First-principles data

Within LDA, B11 TiAg (space group P4/nmm) (remark: doubtful) is found to have a density of states within about 0.2 eV of the Fermi energy of 0.629 states/eV per atom and an average band velocity magnitude at E_F of 2.320 10⁵ m/s. Na4AgCl5 (space group R-3m) was studied in PET-MAD-S 1.6 (machine-learned potential), where its bulk modulus B_0 equals 31 GPa.